{"compound": "CaPt7Bi2P2", "space_group": "I4/mmm", "system": "Co substituting for Pt (12-fold site), 1 in 14", "method": "DFT-HSE06", "density of states within about 0.4 eV of the Fermi level [states/eV per atom]": 0.300, "spin polarisation near the Fermi level [%]": -2.48, "net spin moment of the cell [μB]": 1.897, "largest spin moment on one atom [μB]": 1.947}
{"compound": "Ti3Co2Cu3", "space_group": "P-62m, No. 189", "system": "(10-10) slab, 5.6 Å film", "method": "DFT-HSE06", "density of states within about 0.2 eV of the Fermi level [states/eV per atom]": 0.720}
{"compound": "Ga5N3As2", "space_group": "C2", "method": "DFT (LDA)", "calculated band gap [eV]": 0.50}
{"compound": "LaPd2Al2", "space_group": "P4/nmm, No. 129", "system": "Zn dopant on a Pd site (4-fold site), 1 in 16", "method": "DFT-HSE06", "remark": "doubtful: it includes the strain energy of another functional's geometry", "substitution energy [eV]": 1.29}
{"compound": "M-type LuTaO4", "space_group": "C2/c", "system": "Ni substituting for Ta, 1 in 4", "method": "AK13", "net spin moment of the cell [μB]": 1.001, "largest spin moment on one atom [μB]": 0.332}
{"compound": "Na2LaYTeS3", "space_group": "Pm", "method": "DFT-r2SCAN", "volume [Å³ per atom]": 26.4}
{"compound": "BiSeBr", "system": "neutral Se-site vacancy in a sheet, 36-atom cell", "method": "mBEEF", "remark": "doubtful", "electron affinity [eV]": 5.04}
{"compound": "Nb5In2", "space_group": "C2/m", "system": "(100) surface, 9.9 Å film", "method": "r2SCAN+SOC", "work function [eV]": 3.70}
{"compound": "YWN3", "space_group": "Ama2", "system": "(100) surface, 7.5 Å film", "method": "DFT-HSE06", "electron affinity [eV]": 1.99}
{"compound": "Sc3MnS4", "space_group": "Pm-3m, No. 221", "method": "DFT-HSE06", "calculated band gap [eV]": 0.00}
{"compound": "HfZr3S7Se", "space_group": "P3m1, No. 156", "method": "r2SCAN+D3(BJ)", "lattice constant a [Å]": 3.670, "lattice constant c [Å]": 23.55}
{"compound": "Pt4Zn3Ga", "space_group": "C2/m", "system": "Tl substituting for Ga, 1 in 4", "method": "r2SCAN+D3(BJ)", "density of states within about 0.4 eV of the Fermi level [states/eV per atom]": 0.207}
{"compound": "InGa2Al2Sb5", "space_group": "Cm", "method": "DFT-PBEsol", "energy of formation [eV per atom]": -0.10}
{"compound": "CaMgIn", "space_group": "P31m, No. 157", "system": "neutral Mg antisite on the In site (next to 3 Ca and 6 Mg), 27-atom cell", "method": "DFT-PBEsol", "density of states within about 0.4 eV of the Fermi level [states/eV per atom]": 0.567}
{"compound": "ilmenite ZnSnO3", "system": "(10-11) slab, 17.5 Å film", "method": "DFT-HSE06", "ionization potential [eV]": 7.89}
{"compound": "CdHgS2", "space_group": "P4/mmm, No. 123", "method": "WC", "volume [Å³ per atom]": 20.1}
{"compound": "BaZnSi", "space_group": "P6_3/mmc, No. 194", "system": "(11-20) slab, 8.6 Å film", "method": "DFT-PBEsol", "work function [eV]": 3.03}
{"compound": "ZrAg4", "space_group": "I4/m, No. 87", "method": "DFT (LDA)", "remark": "doubtful: it includes the strain energy of another functional's geometry", "energy of formation [eV per atom]": -0.07}
{"compound": "Ga2Al2Te3Se3", "space_group": "P1", "method": "DFT-r2SCAN", "energy of formation [eV per atom]": -0.63}
{"compound": "Lu5Sn3", "space_group": "P6_3/mcm, No. 193", "system": "Ti dopant on a Lu site (8-fold site), 5% Ti", "method": "DFT-PBEsol", "lattice constant a [Å]": 8.622, "lattice constant c [Å]": 6.203, "mean distance from the doped site to its 8 nearest neighbours [Å]": 2.998, "change in volume per atom [%]": -1.630}
{"compound": "Ge3As2Sb", "space_group": "C2/m, No. 12", "method": "HSE06+D3", "mean distance from Sb to its 3 nearest neighbours [Å]": 2.629}
{"compound": "Ta4NbMo5", "space_group": "P4/mmm, No. 123", "system": "(110) slab, 9.0 Å film", "method": "optB88-vdW", "work function [eV]": 4.90}
{"compound": "MgAg2GeTe4", "space_group": "I-42m, No. 121", "method": "DFT-HSE06", "remark": "doubtful", "calculated widest gap near the Fermi level [eV]": 0.788}
{"compound": "Mn5ZnGa2", "space_group": "I4/mmm, No. 139", "method": "DFT-PBEsol", "remark": "doubtful", "energy of formation [eV per atom]": -0.04}
{"compound": "SnAs", "space_group": "I4mm, No. 107", "system": "(100) slab, 9.9 Å film", "method": "DFT-r2SCAN", "density of states within about 0.2 eV of the Fermi level [states/eV per atom]": 0.580}
{"compound": "AuCu2Zn", "space_group": "I4/mmm, No. 139", "system": "(100) slab, 5.6 Å film", "method": "DFT-HSE06", "calculated band gap [eV]": 0.00}
{"compound": "Au2Ag", "space_group": "I4_1/amd, No. 141", "system": "neutral Ag antisite on the Au site (next to 4 Ag and 8 Au), 24-atom cell", "method": "DFT-HSE06", "remark": "doubtful", "density of states within about 0.4 eV of the Fermi level [states/eV per atom]": 0.257}
{"compound": "KNCO", "space_group": "R3m, No. 160", "system": "(11-20) slab, 6.2 Å film", "method": "HLE17", "calculated smallest direct gap [eV]": 5.470}
{"compound": "Tl2Pb2Se3", "space_group": "C2/m, No. 12", "system": "(110) slab, 12.4 Å film", "method": "PET-MAD-S 1.6 (machine-learned potential)", "surface energy [J/m²]": 0.26}
{"compound": "Ca3Ag2Zn", "space_group": "Cmmm, No. 65", "system": "neutral Ag-site vacancy, 24-atom cell, from the pure elements", "method": "DFT-r2SCAN", "defect formation energy [eV]": 0.72}
{"compound": "Pb3Zn2S5", "space_group": "Cm, No. 8", "system": "Sb dopant on a S site (site 3 of 5), 1 in 15", "method": "HLE17", "remark": "doubtful: the moment doesn't fit the electron count, so bands are partly filled on this k-mesh", "net spin moment of the cell [μB]": 0.556, "largest spin moment on one atom [μB]": 0.103}
{"compound": "LaScRu2O6", "space_group": "R3, No. 146", "method": "DFT (LDA)", "density of states within about 0.4 eV of the Fermi level [states/eV per atom]": 0.612, "spin polarisation near the Fermi level [%]": -28.72, "largest spin moment on one atom [μB]": 0.828}